(001) Pb4SSe3 surface [No. 11], d_slab = 12.1 Å / r²SCAN+rVV10 / surface formation energy 0.33 J m-2
(10-10) GaSc3 surface [No. 194], d_slab = 10.7 Å / PET-OMat-S (machine-learned potential) / surface formation energy 1.22 J m-2
(010) MoHfSb4 surface [No. 8], d_slab = 9.0 Å / r²SCAN+SOC (remark: doubtful: it includes the strain energy of another functional's geometry) / surface formation energy 1.23 J m-2
(11-20) Ga4InPSb4 surface [No. 160], d_slab = 4.3 Å / r²SCAN+SOC (remark: doubtful: it includes the strain energy of another functional's geometry) / surface formation energy 0.39 J m-2
Ti3TaC2N2 [R-3m], (11-20) surface, 6.1 Å film / DFT (r2SCAN) / surface formation energy 3.32 J m-2
(10-11) In4AuNi2 surface [No. 166], d_slab = 3.6 Å / DFT (PBEsol) / surface formation energy 0.87 J m-2
(100) SnNi2Y2 surface [No. 127], d_slab = 10.9 Å / WC (remark: doubtful: it includes the strain energy of another functional's geometry) / surface formation energy 1.62 J m-2
Ca2Au3Al4Si2 [Cmmm], (110) surface, 12.2 Å film / DFT-LDA (remark: doubtful: it includes the strain energy of another functional's geometry) / surface formation energy 1.21 J m-2
(010) ZnSnO2 surface [No. 6], d_slab = 5.1 Å / DFT (r2SCAN) / surface formation energy 0.77 J m-2
(100) Pd2UGe2 surface [No. 139], d_slab = 8.2 Å / MACE-MPA-0 (machine-learned potential) (remark: not the ground state) / surface formation energy 1.34 J m-2
(010) Al2InN3 surface [No. 9], d_slab = 14.6 Å / SG4 (remark: doubtful: it includes the strain energy of another functional's geometry) / surface formation energy 1.97 J m-2
(100) PbAgSeF surface [No. 129], d_slab = 4.1 Å / DFT (PBEsol) / surface formation energy 0.40 J m-2
(100) Ga2Ti2Hf surface [No. 127], d_slab = 14.4 Å / DFT (r2SCAN) / surface formation energy 2.20 J m-2
(001) IrBa2O4 surface [No. 139], d_slab = 6.6 Å / DFT-LDA (remark: doubtful: it includes the strain energy of another functional's geometry) / surface formation energy 0.61 J m-2
MgLaGa2Al [I-4m2], (100) surface, 10.8 Å film / rev-vdW-DF2 (remark: doubtful: it includes the strain energy of another functional's geometry) / surface formation energy 1.17 J m-2
(100) MoZr2Ge2 surface [No. 127], d_slab = 13.6 Å / rev-vdW-DF2 (remark: doubtful: it includes the strain energy of another functional's geometry) / surface formation energy 2.31 J m-2
(11-20) Pd2AsTe surface [No. 187], d_slab = 7.9 Å / DFT (PBEsol) / surface formation energy 0.65 J m-2
copper(II) tantalate (CuTa2O6) [No. 2], (100) surface plane, d_slab = 3.6 Å / hybrid DFT (HSE06) (remark: not the ground state) / surface formation energy 0.67 J m-2
Ti3Cu2Al4 [C2/m], (110) surface, 11.2 Å film / DFT-LDA (remark: doubtful: it includes the strain energy of another functional's geometry) / surface formation energy 2.32 J m-2
(100) Nb8TaTi2 surface [No. 12], d_slab = 11.6 Å / DFT (PBEsol) / surface formation energy 2.44 J m-2
(110) ZnCuAs surface [No. 216], d_slab = 6.1 Å / DFT (PBEsol) / surface formation energy 0.93 J m-2
(010) ZnMgO2 surface [No. 26], d_slab = 5.6 Å / DFT (PBEsol) / surface formation energy 1.25 J m-2
(010) Zr5YN6 surface [No. 12], d_slab = 14.6 Å / hybrid DFT (HSE06) (remark: doubtful: it includes the strain energy of another functional's geometry) / surface formation energy 3.01 J m-2
AlNbCN [P3m1], (11-20) surface, 6.4 Å film / DFT-LDA (remark: doubtful: it includes the strain energy of another functional's geometry) / surface formation energy 1.94 J m-2
(110) AgFeSc2 surface [No. 123], d_slab = 4.4 Å / hybrid DFT (HSE06) (remark: doubtful: it includes the strain energy of another functional's geometry) / surface formation energy 1.54 J m-2
(10-10) Co5W surface [No. 189], d_slab = 11.3 Å / EAM (force field) / surface formation energy 2.06 J m-2
NiAuZn3 [P21/m], (010) surface, 3.7 Å film / PET-OMat-S (machine-learned potential) / surface formation energy 0.98 J m-2
(100) Cu2GeSTe2 surface [No. 44], d_slab = 4.2 Å / PET-MAD-S 1.6 (machine-learned potential) / surface formation energy 0.28 J m-2
(001) TiNa2O3 surface [No. 15], d_slab = 10.0 Å / DFT-LDA (remark: doubtful: it includes the strain energy of another functional's geometry) / surface formation energy 1.11 J m-2
(110) CsCl-type AgSc surface, d_slab = 14.4 Å / DFT-LDA (remark: doubtful: it includes the strain energy of another functional's geometry) / surface formation energy 1.51 J m-2
(100) AlIr2TaSr surface [No. 119], d_slab = 4.2 Å / DFT (r2SCAN) / surface formation energy 1.55 J m-2
(001) CuNi2 surface [No. 15], d_slab = 8.1 Å / EAM (force field) / surface formation energy 1.63 J m-2